Crystal & Case & Theory & Remark & Transition level above valence band of Al0.25Ga0.75N (0/-2) [eV] & Transition level below conduction band of Al0.25Ga0.75N (0/-2) [eV] & Transition level above valence band of amorphous Al2O3 (0/-2) [eV] & Transition level below conduction band of amorphous Al2O3 (0/-2) [eV] \\
\hline
Ga on Al's site near the interface of Al2O3 on Al0.25Ga0.75N(0001) & 1.7 Å into the amorphous Al2O3 from interface 1, the Ga face, (0001), of Al0.25Ga0.75N against Al2O3, at a site bonded to 5 O & HSE06 & one site in one model; one charge is only metastable; the glass itself may hold the carrier; this method missed its lab check & 4.18 & -0.46 & 4.54 & 0.90 \\